DFT results

Compound & Theory & Remark & Distance to the nearest Pt atom (at its lowest site) [Å] & Height above the clean surface's outermost atom (at its lowest site) [Å] & Bader charge (at its lowest site) [e] & Magnitude of its Hirshfeld spin moment (at its lowest site) [μB] \\
\hline
V adatom on Pt(100) & r2SCAN+rVV10 & functionals disagree on its spin & 2.39 & 1.40 & 1.26 & 1.32 \\